Computed values

[a calculation of effective masses (r²SCAN on HSE06's structure, without spin-orbit coupling)] S₂SeZn₃ (space group Cc): holes' distance to the next band at their edge = 0.03 eV
[r²SCAN+rVV10] stannite-type AZTS: elongation of the equilibrium shape = 1, flatness of the equilibrium shape = 1.15, mean surface energy of the equilibrium shape = 0.61 J/m², formation energy of a 5 nm particle = -0.359 eV per atom, sphericity of the equilibrium shape = 0.96, share of the equilibrium shape on {001} = 17.2 %